Task: estimate the hybrid DFT (HSE06) result for CaBi2ZrO6 (R3) (under 8 GPa pressure).
Answer: calculated energy gap 4.28 eV

Task: estimate the DFT-LDA result for C10H4Br2N4S4 (P21/c) (at 1 GPa).
Answer: calculated energy gap 1.24 eV